compound  space group  case  functional  remark  result
single Sr atom on free-standing graphene with a C monovacancy whose 3 edge atoms are substituted by N  -  -  rev-vdW-DF2 on r2SCAN+rVV10 geometries  not checked against measurements  penetration barrier through the sheet from the landing site 6.63 eV
surface step MoOCl3* + Al* → MoOCl2* + AlCl* on the (110) face of molybdenum  -  -  optB88-vdW//rev-vdW-DF2  this method puts whole depositions too far uphill  reaction energy at infinite separation of the adsorbed species -0.09 eV
clean W(110)  -  reaction C6H6N* + H2O → aniline + OH* at a full inhibitor layer of aniline (bound by aniline → C6H6N* + ½ H2; 2.0 per nm²), 1.48 nm² cell, gas at 10 Pa  transition-state theory on r2SCAN+rVV10  this method missed its lab check on layers' densities and losses; a higher saddle may lie on the way; includes a rearrangement of the surface; the saddle covers only part of the step; the top comes before the co-reactant splits  Arrhenius activation energy for reaction from the adsorbed state (250 °C) 0.74 eV; log10 of the prefactor of the reaction from the adsorbed state in s⁻¹ at 250 °C 15.4; log10 of the rate constant from the adsorbed state in s⁻¹ at 250 °C 8.3
amorphous In-Zn oxide (In:Zn = 1:1)  -  O atom (neighbours Zn at 1.98 Å (which has 4 O), Zn at 1.99 Å (4 O), In at 2.12 Å (6 O), In at 2.38 Å (6 O)), defect-free, quenched sample 3, 1 eV broadening, energy scale calibrated to ZnO's measured peak  r2SCAN with a full core hole  not checked against measurements; a learned potential made the glass  O K-edge absorption cross section at the 1st of 2 peaks 1.29 Mb; peak absorption cross section at the oxygen K edge (2nd peak out of 2) 0.73 Mb
B(CF3)Cl2(g) dissociating to BCl2(g) and CF3(g)  -  -  PBE0-D3(BJ)//ωB97X-D3(BJ)  not checked against measurements  BDE at 0 K 4.08 eV
RuH(PF3)2(ads) on RuAl(100) with Al termination  -  -  rev-vdW-DF2  this method missed its lab check  ΔE_form (ref. Ru(s), HF(g), PH3(g), H2(g)) -6.00 eV
gas-phase reaction SnCl2 + H2O → SnCl(OH) + HCl  -  -  r2SCAN-D4//ωB97M-V  not checked against measurements; the saddle lies below the separated products; the barrier from the reactants' complex may be much higher  ΔH^‡ at 298 K for one step, referenced to isolated reactants 15.3 kJ mol⁻¹
Sc-doped wurtzite GaN with Sc on 16.7% of cation sites  -  stress-free, one quasi-random Ga40Sc8N48 cell  r2SCAN+rVV10  not checked against measurements  piezoelectrically stiffened longitudinal sound velocity along the c axis 7.60 km/s
(101)-oriented alpha-cristobalite SiO2 with 4.9 Q3 Si-OH surface sites per nm²  -  band of the wag of CH2 bonded to C and Si (mixed with the rock of CH3 bonded to C; one mode per cell) at the reacting site after the step O-H* + Si(nPr)(OMe)3 → O-Si(nPr)(OMe)2* + MeOH, 1.6 nm² cell  rev-vdW-DF2  such values missed their lab check in r2SCAN+rVV10; the product may have lower forms  harmonic vibrational frequency 1205 cm^-1
an N dangling bond (backed by two Al and one Ga) near the interface of Si3N4 on the polar faces of Al0.25Ga0.75N  -  0.8 Å into the Al0.25Ga0.75N from interface 2, the N face, (000-1), of Al0.25Ga0.75N against Si3N4, total charge 0, reaction: N-H + H′2 → N-H′ + HH′  r2SCAN  one path at one site in one model; an end point may not be fully relaxed; the path dips below its end; not checked against measurements  energy of the reaction end point, taking the isolated charge-neutral passivated site plus H2(g) as zero 0.35 eV
the gas-phase reaction Ru(C6H6) + Si(OH)4 → RuH(OSi(OH)3)(C6H6)  -  second reactant: a molecular model of a silanol, in a model with no Si-H; surface modeled: silica  transition-state theory with Eckart tunneling on PBE0-D3(BJ)//ωB97X-D3(BJ) (ωB97X-V for some structures)  not checked against measurements; another of the model's groups binds in the highest saddle, which may lie too low; needs a change of spin, so may be far slower; overstated, as the saddle lies below the reactants  log10 of the HPL rate coefficient (cm³ molecule⁻¹ s⁻¹) on the singlet PES at 100 °C -13.3; log10 of the HPL rate coefficient (cm³ molecule⁻¹ s⁻¹) on the singlet PES at 200 °C -13.8; log10 of the HPL rate coefficient (cm³ molecule⁻¹ s⁻¹) on the singlet PES at 300 °C -14.1; log10 of the HPL rate coefficient (cm³ molecule⁻¹ s⁻¹) on the singlet PES at 400 °C -14.3
the gas-phase addition MoOF4 + SiH4 → MoH(SiH3O)F4  -  -  ωB97M-V//ωB97X-D3(BJ)  -  quantum tunnelling correction factor at 100 °C from the Eckart model for the highest transition state 1.1; quantum tunnelling correction factor at 200 °C from the Eckart model for the highest transition state 1.1; quantum tunnelling correction factor at 300 °C from the Eckart model for the highest transition state 1; quantum tunnelling correction factor at 400 °C from the Eckart model for the highest transition state 1
interstitial O2 molecule in amorphous In-Ga-Zn oxide (In:Ga:Zn = 2:1:3)  -  -  HSE06 (relaxed in HSE06)  a learned potential made the glass; not checked against measurements, and a related check on crystals missed  standard deviation over sites beside voids of the effective correlation energy U 0.38 eV
IGZO (ZnInGaO4)  R3m  Y-for-In substitution, ordered model, neutral, 1e20 defects/cm³, averaged over directions  r2SCAN + T-matrix and Boltzmann transport  this method missed its lab check; the real, disordered material conducts heat much less well  κ_lat at 300 K with the defects modeled as pure mass disorder 24.5 W/mK; κ_lat at 300 K with the defect modeled as a pure force-constant perturbation 24.0 W/mK
interstitial F at the metastable form of the Σ5 (310)[001] symmetric tilt grain boundary in θ-CuAl2  -  one solute atom per 0.91 nm²  PBEsol  not checked against measurements  free-surface minus interface segregation energy per solute atom (Rice-Wang, negative = embrittling), with the solute at its as-cleaved surface site -0.58 eV
OH-terminated Cu2O(100) (5.6 bridging groups per nm², a model for native Cu oxide) relative to OH-terminated amorphous SiO2 (4.1 groups per nm²)  -  initial uptake of tetrakis(dimethylamido)titanium with no inhibitor, precursor at 10 Pa  transition-state theory on optB88-vdW//r2SCAN+rVV10 (no better than guessing on published processes)  r2SCAN+rVV10 missed its lab check on sticking probabilities; first steps on ideal surfaces, not a film's selectivity; one patch of a glass that a learned potential made; the slab has a lower form; this approach missed its lab check on selectivity; uptake on SiO2 may be too high  orders of magnitude in uptake-rate ratio, oxidized Cu over SiO2, at 150 °C 0.0; orders of magnitude in uptake-rate ratio, oxidized Cu over SiO2, at 250 °C -0.1; orders of magnitude in uptake-rate ratio, oxidized Cu over SiO2, at 350 °C -0.8
the gas-phase dissociative ionization e⁻ + SiClI3 → SiI3⁺ + Cl + 2 e⁻  -  -  PBE0-D3(BJ)//ωB97X-D3(BJ)  not checked against measurements  thermochemical threshold at 0 K 11.47 eV
germanium-I  -  C at a substitutional site, neutral, 1e20 defects/cm³  PBEsol (partly with r2SCAN force constants) + T-matrix and Boltzmann transport  the same calculation in r2SCAN missed its lab check; the host's gap nearly or wholly closes in this functional; sensitive to a small gap between the defect's levels  lattice contribution to thermal conductivity at 300 K including boundary scattering with Lb = 20 nm 6.09 W/mK; lattice contribution to thermal conductivity at 300 K including boundary scattering with Lb = 100 nm 12.1 W/mK; lattice contribution to thermal conductivity at 300 K including boundary scattering with Lb = 1000 nm 22.5 W/mK
Si4O5N2 (amorphous)  -  one HCl molecule  transition-state theory on rev-vdW-DF2 on r2SCAN+rVV10 geometries  not checked against measurements; a learned potential made the glass; for the intact gas, which may also react with the glass; uncertain by an order of magnitude or more; a real film may be far more permeable; in some cells a lower path may be missing, or the top is approximate, as no saddle converged  log10 permeability in mol/(m s Pa) at 25 °C (dilute-gas limit, median of 5 cells) -62.3; log10 permeability in mol/(m s Pa) at 200 °C (dilute-gas limit, median of 5 cells) -45.1; log10 permeability in mol/(m s Pa) at 400 °C (dilute-gas limit, median of 5 cells) -36.4; log10 permeability in mol/(m s Pa) at 900 °C (dilute-gas limit, median of 5 cells) -27.5
isolated Pd adatom on an unsupported InSe monolayer  -  -  HSE06  the carrier is lower when delocalised; such values missed their lab check  acceptor level (0/1-) above Ev 2.66 eV; acceptor level (0/1-) below Ec -0.39 eV; defect level ε(0/-1) with respect to the vacuum level -3.78 eV
P42/nmc Hf0.5Zr0.5O2 containing 6.25 cation% Y, 3.12 cation% Ge and compensating vacancies on 1.56% of O sites  -  stress-free, one quasi-random Zr15Hf14Y2GeO63 cell  r2SCAN+rVV10  -  volume per cation 33.32 Å³
column-ordered B-substituted AlN (16.7% of cations, whole columns along c) in the layered hexagonal structure with the buckling fixed at zero  -  stress-free, Al40B8N48 cell  HSE06 on r2SCAN+rVV10 geometries  not checked against measurements  energy difference from the wurtzite phase, E − E_wurtzite 395.2 meV per formula unit
oxygen vacancy (V_O) in amorphous indium gallium zinc oxide with In:Ga:Zn = 4:2:3  -  168-atom sample no. 1  HSE06 (relaxed in HSE06) + transition-state theory with r2SCAN prefactors  a learned potential made the glass; not checked against measurements  log10 of the defect diffusion coefficient in cm²/s at 400 °C, with the Fermi level at the CBM and trapping at charge 0 -12.1
H2O2 on hydroxylated bixbyite Y2O3(111) with 3.1 bridging OH per nm²  -  coverage 0.52 per nm², reacted: split into O2H (on Y) and H (on O), 1 O-H bond opened  RPBE-D3//r2SCAN+rVV10  not checked against measurements; other products may be lower  adsorption energy of the reacted state relative to the gas-phase molecule (negative if exothermic) -1.78 eV
solid SbBr3  -  molecular crystal, space group Pnma  rev-vdW-DF2  this method missed its lab check on differences between like compounds; melting and decomposition are ignored; the crystal's bond lengths may be wrong, to judge by measurements; this functional's sublimation energies depend on the pseudopotentials  decimal logarithm of the saturated vapour pressure in Pa at 25 °C -0.3; decimal logarithm of the saturated vapour pressure in Pa at 75 °C 1.8; decimal logarithm of the saturated vapour pressure in Pa at 125 °C 3.3; sublimation point at 1 Torr 357 K
baddeleyite (zirconium(IV) oxide)  -  Te-for-O substitution, on the O site with 3 Zr neighbours at a mean 2.09 Å, net spin 0 μB at charge 0 and 1 μB at charge -1  HSE06  such values missed their lab check  energy released on relaxing charge state 0 from the equilibrium geometry of charge state -1 to its own 0.85 eV; Huang–Rhys S of the final charge state 0 after a vertical transition at the geometry of charge state -1 19; 1D effective phonon energy ħΩ, charge 0, 0/-1 CCD 37 meV; 1D effective phonon energy ħΩ, charge -1, 0/-1 CCD 33 meV
an isolated pair of neutral Cs and Hf atoms  -  lowest electronic state found, classical scattering by the repulsive part of the potential, by centre-of-mass energy  scalar-relativistic CCSD(T)  not checked against measurements; less sure, as one determinant describes the pair poorly  diffusion cross section at 100 eV 6.05 Å²; diffusion cross section at 300 eV 3.80 Å²
gaseous Zn(OH)2  -  name: dihydroxozinc  r2SCAN-D4//ωB97X-D3(BJ)  not checked against measurements  vertical ionization energy 10.49 eV; adiabatic IE 10.30 eV; adiabatic electron affinity 0.30 eV; E(neutral) − E(anion) at the anion's equilibrium geometry 1.50 eV
diamond cubic Si  Fd-3m  interstitial H next to interstitial O, charge +1, Cs symmetry, local vibrational mode: the highest of 4, an asymmetric Si-H-Si stretch  HSE06 at r2SCAN's lattice  rough, as the stretch pulls hard on its neighbours  harmonic frequency calculated in the 64-atom host supercell with one k-point 1934 cm^-1
gas-phase reaction IrCp(CO)(PMe3) → IrCp(PMe3) + CO  -  -  ωB97M(2)//PBE0-D3(BJ)  not checked against measurements  enthalpy of bond dissociation at 298 K 315.4 kJ mol⁻¹
breakdown of CH3NC(CH3)(O)NCH3 already adsorbed on iridium (111) into CH3NC(CH3)O* and CH3N*  -  -  optB88-vdW//rev-vdW-DF2  the same calculation in rev-vdW-DF2 missed its lab check  activation energy (Ea) relative to the adsorbed reactant state 0.31 eV
reaction Mo(N(CH3)2)3(NH2)* → Mo(N(CH3)2)3(NH)* + H* on Mo/N-terminated β-Mo2N(001)  -  -  RPBE//rev-vdW-DF2  -  activation energy (Ea) relative to the adsorbed reactant state 0.94 eV